Calculations on the removal of one surface atom as Pt(g) on Pt(111) + 7.5 O/nm² (adsorbed on the bare surface) (cell area 0.80 nm²) with rev-vdW-DF2//r²SCAN+rVV10 (remark: not checked against measurements; a rebuilt layer, which a real surface needn't reach; an upper bound; r2SCAN+rVV10's magnetism here may be an artefact) yield a removal energy at the easiest site found, with any ligands taken from the surface of 6.22 eV.
Calculations on the removal of one surface atom as Co(g) on initially bare CoSi2(111), ending in a Si-Co-Si trilayer, after adsorbing 0.9 H per nm² (cell area 1.10 nm²) with r²SCAN+rVV10 (remark: not checked against measurements; an upper bound) yield a removal energy at the easiest site found, with any ligands taken from the surface of 6.37 eV.
Calculations on the removal of one surface atom as SiF2(g) on Si(110), with one H on each top Si atom, after adsorbing 2.4 HF per nm² (1.25 nm² cell) with RPBE//r²SCAN+rVV10 (remark: not checked against measurements; a rebuilt layer, which a real surface needn't reach; an upper bound) yield a removal energy at the easiest site found, with any ligands taken from the surface of 1.27 eV.
With rev-vdW-DF2//r²SCAN+rVV10, we obtain for the removal of one surface atom as Ir(g) on Ir(111) + 3.9 N/nm² (adsorbed on the bare surface) (cell area 0.76 nm²) (remark: not checked against measurements; an upper bound) a removal energy at the easiest site found, with any ligands taken from the surface of 8.76 eV.
Calculations on the removal of one surface atom as AlF(g) on Al(110) + 26.7 F/nm² (adsorbed on the bare surface) (cell area 0.90 nm²) with r²SCAN+rVV10 (remark: not checked against measurements; a rebuilt layer, which a real surface needn't reach; an upper bound) yield a removal energy at the easiest site found, with any ligands taken from the surface of 4.53 eV.
With r²SCAN+rVV10, we obtain for the removal of one surface atom as Mo(g) on Mo(110) + 14.3 F/nm² (adsorbed on the bare surface) (cell area 0.84 nm²) (remark: not checked against measurements; an upper bound) a removal energy at the easiest site found, with any ligands taken from the surface of 6.65 eV.
With HSE06//r²SCAN+rVV10, we obtain for the removal of one surface atom as SiF3(g) on initially bare Si0.5Ge0.5(100), with buckled dimers (p(2×2)), after adsorbing 6.5 HF per nm² (1.23 nm² cell) (remark: not checked against measurements; a rebuilt layer, which a real surface needn't reach; an upper bound; one random arrangement of the alloy) a removal energy at the easiest site found, with any ligands taken from the surface of 2.42 eV.
Calculations on the removal of one surface atom as CH4(g) on H adsorbed on clean diamond C(100)-2×1 with unbuckled dimers, 11.9 atoms/nm² (cell area 1.01 nm²) with r²SCAN+rVV10 (remark: not checked against measurements; an upper bound; r2SCAN+rVV10's magnetism here may be an artefact) yield a removal energy at the easiest site found, with any ligands taken from the surface of 8.87 eV.
With HSE06//r²SCAN+rVV10, we obtain for the removal of one surface atom as H2O(g) on rearranged form of bare monoclinic HfO2(001), after adsorbing 5.7 HCl per nm² (1.05 nm² cell) (remark: not checked against measurements; a rebuilt layer, which a real surface needn't reach; an upper bound) a removal energy at the easiest site found, with any ligands taken from the surface of 1.31 eV.
Calculations on the removal of one surface atom as ZrF4(g) on hydroxylated m-ZrO$_2$($\bar{1}$11) (4.5 bridging OH/nm²) after adsorption of 4.5 HF/nm² (cell area 1.33 nm²) with r²SCAN+rVV10 (remark: not checked against measurements; a rebuilt layer, which a real surface needn't reach; an upper bound) yield a removal energy at the easiest site found, with any ligands taken from the surface of 6.79 eV.
Calculations on the removal of one surface atom as SCl2(g) on monolayer MoS2, after replacing 2.9 S per nm² by Cl (1.40 nm² cell) with RPBE//r²SCAN+rVV10 (remark: not checked against measurements; an upper bound) yield a removal energy at the easiest site found, with any ligands taken from the surface of 3.98 eV.
With r²SCAN+rVV10, we obtain for the removal of one surface atom as AgCl(g) on initially bare Ag(100), after adsorbing 12.0 Cl per nm² (1.33 nm² cell) (remark: not checked against measurements; a rebuilt layer, which a real surface needn't reach; an upper bound) a removal energy at the easiest site found, with any ligands taken from the surface of 2.78 eV.
Calculations on the removal of one surface atom as InCl3(g) on HCl adsorbed at 4.5 nm⁻² on hydroxylated bixbyite In$_2$O$_3$(111) bearing 3.4 bridge-bonded OH per nm² (cell area 1.78 nm²) with RPBE//r²SCAN+rVV10 (remark: not checked against measurements; a rebuilt layer, which a real surface needn't reach; an upper bound) yield a removal energy at the easiest site found, with any ligands taken from the surface of 0.77 eV.
Calculations on the removal of one surface atom as NH3(g) on AlN(10-10), with one NH2 on each top Al and one H on each top N, after adsorbing 4.3 HF per nm² (cell area 0.93 nm²) with RPBE//r²SCAN+rVV10 (remark: not checked against measurements; an upper bound) yield a removal energy at the easiest site found, with any ligands taken from the surface of 0.15 eV.
Calculations on the removal of one surface atom as MgF2(g) on OH-terminated MgO(111) (initial bridging hydroxyl density 13.1 nm⁻²) with HF adsorbed at a coverage of 8.7 nm⁻² (cell area 0.92 nm²) with RPBE//r²SCAN+rVV10 (remark: not checked against measurements; a rebuilt layer, which a real surface needn't reach; an upper bound) yield a removal energy at the easiest site found, with any ligands taken from the surface of 5.35 eV.
Calculations on the removal of one surface atom as YCl3(g) on initially bare bixbyite Y2O3(111), after replacing 4.6 O per nm² by 2 Cl each (1.94 nm² cell) with r²SCAN+rVV10 (remark: not checked against measurements; a rebuilt layer, which a real surface needn't reach; an upper bound) yield a removal energy at the easiest site found, with any ligands taken from the surface of 4.46 eV.
With RPBE//r²SCAN+rVV10, we obtain for the removal of one surface atom as AlF3(g) on initially bare amorphous Al$_2$O$_3$ surface at an adsorbed HF coverage of 7.2 nm⁻² (cell area 1.11 nm²) (remark: not checked against measurements; a rebuilt layer, which a real surface needn't reach; an upper bound; one patch of a glass that a learned potential made) a removal energy at the easiest site found, with any ligands taken from the surface of 2.74 eV.
With RPBE//r²SCAN+rVV10, we obtain for the removal of one surface atom as Ni(g) on initially bare NiSi(010) surface (Pnma, shortest axis b) at an adsorbed F coverage of 10.6 nm⁻² (cell area 1.13 nm²) (remark: not checked against measurements; a rebuilt layer, which a real surface needn't reach; an upper bound; the starting surface has a lower form) a removal energy at the easiest site found, with any ligands taken from the surface of 4.93 eV.
With r²SCAN+rVV10, we obtain for the removal of one surface atom as SiO(g) on 4H-SiC(0001), with one H on each top Si atom, after adsorbing 6.1 O per nm² (cell area 0.98 nm²) (remark: not checked against measurements; a rebuilt layer, which a real surface needn't reach; an upper bound; on the hexagonally stacked one of this polytype's two terraces; this coverage is unstable against its neighbours, or a lower structure was missed) a removal energy at the easiest site found, with any ligands taken from the surface of 9.71 eV.
Calculations on the removal of one surface atom as TiF(g) on F adsorbed on clean TiN(100), coverage 1.4 nm⁻² (cell area 0.71 nm²) with r²SCAN+rVV10 (remark: not checked against measurements; an upper bound) yield a removal energy at the easiest site found, with any ligands taken from the surface of 7.77 eV.
Calculations on the removal of one surface atom as SnCl4(g) on initially clean rutile SnO$_2$(110) with 4.7 adsorbed HCl molecules per nm² (cell area 1.29 nm²) with r²SCAN+rVV10 (remark: not checked against measurements; an upper bound; sensitive to the slab's thickness) yield a removal energy at the easiest site found, with any ligands taken from the surface of 6.57 eV.
Calculations on the removal of one surface atom as GaF3(g) on rearranged OH-bearing amorphous InGaZnO$_4$ slab with 6.9 F atoms per nm² in place of OH (cell area 1.16 nm²) with HSE06//r²SCAN+rVV10 (remark: not checked against measurements; an upper bound; one patch of a glass that a learned potential made) yield a removal energy at the easiest site found, with any ligands taken from the surface of 5.58 eV.
With RPBE//r²SCAN+rVV10, we obtain for the removal of one surface atom as InCl(g) on Cl adsorbed on clean InP(110), coverage 4.1 nm⁻² (cell area 1.47 nm²) (remark: not checked against measurements; a rebuilt layer, which a real surface needn't reach; an upper bound) a removal energy at the easiest site found, with any ligands taken from the surface of 1.44 eV.
Calculations on the removal of one surface atom as SiCl4(g) on rearranged OH-bearing amorphous SiO$_2$ slab with 4.1 Cl atoms per nm² in place of OH (cell area 1.45 nm²) with RPBE//r²SCAN+rVV10 (remark: not checked against measurements; a rebuilt layer, which a real surface needn't reach; an upper bound; one patch of a glass that a learned potential made) yield a removal energy at the easiest site found, with any ligands taken from the surface of 7.23 eV.